formula & symmetry & case & functional & density of states within about 0.4 eV of the Fermi energy [states/eV per atom] \\
\hline
YIrGa & Pnma & Ti substituting for Y, 1 in 8 & HLE17 & 0.597 \\